Task: estimate the r2SCAN+D4 result for antimony oxybromide in Pnma.
Answer: highest Γ-point phonon frequency without LO–TO splitting 598 1/cm, Raman shift of the most intense peak 172 1/cm, Raman efficiency of the most intense line above 50 cm⁻¹ 1699.8 10⁻⁹ per cm and steradian, differential Raman cross-section per unit volume summed over all non-LO lines above 50 cm⁻¹ 6223.2 10⁻⁹ per cm and steradian and area fraction of the most intense Raman band among all bands above 50 cm⁻¹ (excluding longitudinal modes) 27 %

Q: What does r2SCAN give for fergusonite yttrium niobate?
A: The highest Γ-point phonon frequency without LO–TO splitting is 811 1/cm, the dominant Raman peak position (120–400 cm⁻¹ window) is 325 1/cm, the Raman efficiency of the most intense line between 120 and 400 cm⁻¹ is 264.1 10⁻⁹ per cm and steradian, the differential Raman cross-section per unit volume summed over all non-LO lines between 120 and 400 cm⁻¹ is 749.5 10⁻⁹ per cm and steradian and the integrated intensity of the strongest Raman peak between 120 and 400 cm⁻¹ relative to the whole spectrum is 21 %.
As measured, it has a highest zone-centre phonon of 815 cm⁻¹ (M fergusonite (monoclinic), powder, Raman-active modes only, Raman spectroscopy).